Calculated properties

1. Cs3Cr2Br9 [#194]: hybrid DFT (HSE06) calculated band gap 3.0 eV
2. Sr3Ag2Si4 [#12]: DFT (r2SCAN) elastic constant (C46) -5.5 GPa
3. Sc4ZnAl3 [#166]: DFT (r2SCAN) interband ε2 (3 eV) 13, interband ε2 (5 eV) 5.8
4. ThIrAl [#189]: DFT (r2SCAN) interband ε2 (3 eV) 16, interband ε2 (5 eV) 12